Task: estimate the r2SCAN+rVV10 result for C12H20N14Ni in P-1.
Answer: electron density of states mass 1.7 m_e, effective density of conduction states at 300 K 5.4e+19 per cm³, distance to the next conduction band of its spin 0.33 eV, distance to the conduction bottom of the other spin 0.02 eV, hole mass 5.0 m_e and hole density of states mass 5.2 m_e

Q: What does r2SCAN meta-GGA give for tetragonal LaPd₅InP₂ in P4/mmm, #123?
A: The width of hyperbolic range is 0.00 eV and the mean interband ε2 from 800 to 2500 nm is 33.